Formula  Symmetry  Theory  Calculated density [g/cm³]  Mean nearest-neighbour distance [angstrom]  Lattice parameter a [angstrom]  Cell length b [angstrom]  Unit cell dimension c [angstrom]  Conventional unit-cell parameter β [deg]
monoclinic Bi3CuNa2S8Zr  C2/m, monoclinic  HSE06 hybrid DFT  5.113  2.649  13.64  7.953  8.039  126.2